Computed values

| Formula | Symmetry | Theory | ΔE_f [eV per atom] |
|---|---|---|---|
| Sr15RhGe16O48 | Fmm2 | r2SCANh | -2.35 |
| NaHg2In2 | I4/mmm | r2SCAN+rVV10 | -0.11 |